We ran LDA on ScBC (P63/mmc) and found that its formation energy per atom is -0.78 eV/atom.